Calculated properties

| formula | symmetry | method | remark | energy of formation [eV/atom] |
|---|---|---|---|---|
| W4AuSnC2 | P-6m2 | r²SCAN | - | 0.3 |
| tetragonal AgIn2NaS4 | I-4 | MACE-MPA-0+D3(BJ) (machine-learned potential) | - | -0.7 |
| tetragonal Ga2LaLu2 | I4/mmm | HSE | - | -0.5 |
| rhombohedral BiSZn2 | R-3m | LDA | - | -0.2 |
| orthorhombic HgMg3Se4 | Amm2 | r²SCAN | - | -1.2 |
| rhombohedral GePb3Si6 | R3m | HSE | - | 0.4 |
| BaSr2S3 | Immm | LDA | - | -2.3 |
| monoclinic S3Sc4SeTe3 | C2 | LDA | doubtful: it includes the strain energy of another functional's geometry | -1.5 |
| tetragonal Co2GaY3 | P4/mmm | GGA-PBEsol | - | -0.3 |
| orthorhombic GePbSiSn | I212121 | LDA | doubtful: it includes the strain energy of another functional's geometry | 0.2 |
| monoclinic Mg2Se3TeZn2 | Cm | PET-OMAD-S (machine-learned potential) | - | -0.7 |
| SiAsN | P213 | GGA-PBEsol | - | 0.0 |
| cubic La2MgSr | Fm-3m | r2SCAN+SOC | - | 0.1 |
| tetragonal AgAl3FeMn | I4/mmm | N12 | - | -0.3 |
| rhombohedral Ba2RuSe6Sr | R-3 | SCAN+rVV10 | doubtful: it includes the strain energy of another functional's geometry | -1.2 |
| Mn3Ge | Fm-3m | r²SCAN | - | 0.1 |
| In4GeSb2Te | I-42m | HSE | - | -0.2 |
| B82-AlZr2 | - | LAK | - | -0.4 |
| K2NiF4-type rubidium tetrafluorozincate | I4/mmm | AM05 | - | -2.7 |
| VWTaRu | F-43m | HSE | doubtful: it includes the strain energy of another functional's geometry | -0.1 |
| hexagonal NOs2 | P63/mmc | HSE | - | 0.9 |
| rhombohedral Cd2Hg2Te5Zn | R3m | r²SCAN | - | -0.4 |
| Pd2AuSn2 | P-3m1 | AM05 | - | -0.4 |
| RbHgScF6 | P312 | SCAN | doubtful: it includes the strain energy of another functional's geometry | -3.1 |